DFT results

EuHCl (europium hydride chloride) (space group P4/nmm, tetragonal) by DFT (r2SCAN) → second-order elastic constant C11 85.3 GPa, second-order elastic constant C12 25.6 GPa, second-order elastic constant C13 31.5 GPa, second-order elastic constant C33 63.5 GPa, second-order elastic constant C44 31.6 GPa, second-order elastic constant C66 35.0 GPa
Sc6GeS3 (space group P21/m) by DFT (r2SCAN) → second-order elastic constant C11 145 GPa, second-order elastic constant C12 49.8 GPa, second-order elastic constant C13 62.7 GPa, second-order elastic constant C22 161 GPa, second-order elastic constant C23 57.9 GPa, second-order elastic constant C33 120 GPa